DFT results

According to r²SCAN+U+rVV10, CsMo3Br3Cl4 (space group P-31c) has a Cs 5p electron count per atom (filled states) of 6.0, an occupied Cs 5p band center relative to the valence band maximum of -7.03 eV, a Mo 4d electron count per atom (filled states) of 5.0, an occupied Mo 4d band center relative to the valence band maximum of -2.16 eV, a Br 4p electron count per atom (filled states) of 5.5 and an occupied Br 4p band center relative to the valence band maximum of -1.22 eV. According to r²SCAN+rVV10, tetragonal PbSnGeBr6 (space group P42nm) has a Pb 6s electron count per atom (filled states) of 2.0, an occupied Pb 6s band center relative to the valence band maximum of -7.39 eV, a Pb 6p electron count per atom (filled states) of 1.4, a Sn 5s electron count per atom (filled states) of 1.9, an occupied Sn 5s band center relative to the valence band maximum of -5.33 eV and a Sn 5p electron count per atom (filled states) of 1.4. At the DFT-r2SCAN level, tetragonal Zr4TiRu5 (space group P4/mmm) shows a Zr 4d electron count per atom (filled states) of 2.9, an occupied Zr 4d band center relative to the Fermi level of -3.00 eV, a Ti 3d electron count per atom (filled states) of 2.7, an occupied Ti 3d band center relative to the Fermi level of -2.63 eV, a Ru 4d electron count per atom (filled states) of 7.4 and an occupied Ru 4d band center relative to the Fermi level of -2.85 eV. At the DFT-r2SCAN level, monoclinic Nb3O7F (space group Cm) shows a Nb 4d electron count per atom (filled states) of 2.4, an occupied Nb 4d band center relative to the valence band maximum of -3.84 eV, an O 2p electron count per atom (filled states) of 4.8, an occupied O 2p band center relative to the valence band maximum of -2.50 eV, a F 2p electron count per atom (filled states) of 5.6 and an occupied F 2p band center relative to the valence band maximum of -4.04 eV. At the DFT-r2SCAN level, YbCu4In (space group F-43m) shows an In 5s electron count per atom (filled states) of 1.1, an occupied In 5s band center relative to the Fermi level of -6.10 eV, an In 5p electron count per atom (filled states) of 2.6 and an occupied In 5p band center relative to the Fermi level of -2.84 eV. At the DFT-r2SCAN level, LiScAgIn (space group F-43m) shows an In 5p electron count per atom (filled states) of 3.1 and an occupied In 5p band center relative to the Fermi level of -2.25 eV. According to r²SCAN+rVV10, monoclinic C14H11NO4 (space group C2/c) has a N 2p electron count per atom (filled states) of 3.6 and an occupied N 2p band center relative to the valence band maximum of -5.98 eV. According to DFT-r2SCAN, hexagonal Rb3TcF8 (space group P63mc) has a Rb 4p electron count per atom (filled states) of 6.0, an occupied Rb 4p band center relative to the valence band maximum of -8.27 eV, a Tc 4d electron count per atom (filled states) of 4.2, an occupied Tc 4d band center relative to the valence band maximum of -4.38 eV, a F 2p electron count per atom (filled states) of 5.6 and an occupied F 2p band center relative to the valence band maximum of -3.20 eV. According to DFT-r2SCAN, AlB2-type MgB2 (space group P6/mmm) has a B 2p electron count per atom (filled states) of 2.9 and an occupied B 2p band center relative to the Fermi level of -3.87 eV. According to r²SCAN+rVV10, KHgOCl (space group Pmma) has a Cl 3p electron count per atom (filled states) of 5.8 and an occupied Cl 3p band center relative to the valence band maximum of -1.14 eV. According to DFT-r2SCAN, orthorhombic La4Ni3Ge12 (space group Pmm2) has a Ge 4s electron count per atom (filled states) of 1.4, an occupied Ge 4s band center relative to the Fermi level of -8.53 eV, a Ge 4p electron count per atom (filled states) of 2.7 and an occupied Ge 4p band center relative to the Fermi level of -3.08 eV. According to DFT-r2SCAN, monoclinic Ba8Rh2Pd (space group C2/m) has a Ba 5p electron count per atom (filled states) of 6.0, an occupied Ba 5p band center relative to the Fermi level of -14.11 eV, a Rh 4d electron count per atom (filled states) of 9.1, an occupied Rh 4d band center relative to the Fermi level of -1.73 eV, a Pd 4d electron count per atom (filled states) of 9.7 and an occupied Pd 4d band center relative to the Fermi level of -2.62 eV. At the DFT-r2SCAN level, orthorhombic MgZrMo3O12 (zirconium magnesium molybdate) (space group Pna21) shows a Zr 4d electron count per atom (filled states) of 1.6, an occupied Zr 4d band center relative to the valence band maximum of -3.05 eV, a Mo 4d electron count per atom (filled states) of 3.4, an occupied Mo 4d band center relative to the valence band maximum of -3.52 eV, an O 2p electron count per atom (filled states) of 4.8 and an occupied O 2p band center relative to the valence band maximum of -1.85 eV. At the r²SCAN+rVV10 level, tetragonal BaAg2Se2 (space group I41/amd) shows an Ag 4d electron count per atom (filled states) of 9.8, an occupied Ag 4d band center relative to the valence band maximum of -3.16 eV, a Ba 5p electron count per atom (filled states) of 6.0, an occupied Ba 5p band center relative to the valence band maximum of -12.23 eV, a Se 4p electron count per atom (filled states) of 5.1 and an occupied Se 4p band center relative to the valence band maximum of -1.76 eV. At the r²SCAN+rVV10 level, monoclinic C15H18NOP (space group P21) shows an O 2p electron count per atom (filled states) of 4.2, an occupied O 2p band center relative to the valence band maximum of -4.92 eV, a N 2p electron count per atom (filled states) of 3.8 and an occupied N 2p band center relative to the valence band maximum of -5.66 eV. At the DFT-r2SCAN level, LaH2At (space group Pmmn) shows an At 6p electron count per atom (filled states) of 5.2 and an occupied At 6p band center relative to the valence band maximum of -1.80 eV.